Calculated properties

Compound  Symmetry  Theory  Remark  Magnetic moment [μB per atom]
Ta<sub>10</sub>Mg<sub>21</sub>N<sub>30</sub>  No. 2  r²SCAN  -  0.00
Cu<sub>4</sub>ScAs<sub>2</sub>  No. 136  r²SCAN  -  0.00
Be<sub>4</sub>AgCu<sub>3</sub>  No. 123  r²SCAN  -  0.00
Mo<sub>5</sub>WSm<sub>6</sub>O<sub>18</sub>  No. 4  r²SCAN+U  4f moments left out  0.00
mercury  No. 166  r²SCAN  -  0.00
HfNa<sub>2</sub>RbCsO<sub>4</sub>  No. 46  r²SCAN+rVV10  -  0.00
SnPt  No. 221  r²SCAN+rVV10  -  0.00
Bi<sub>2</sub>Zr  No. 62  r²SCAN  -  0.00